First-principles data

bare W(110) versus amorphous Si3N4 with 4.3 NH2 and 4.3 NH per nm², initial uptake of Mo(CO)6 after the inhibitor 3-hexyne (100 Pa; a full layer wherever it stays), precursor at 10 Pa by transition-state theory on r2SCAN+rVV10 (no better than guessing on published processes) (remark: this method missed its lab check on sticking probabilities; first steps on ideal surfaces, not a film's selectivity; one patch of a glass that a learned potential made; the slab has a lower form; this approach missed its lab check on selectivity; uptake on W(110) is rough) → log10 of the W(110)/Si$_{3}$N$_{4}$ uptake rate ratio at 150 °C -13.2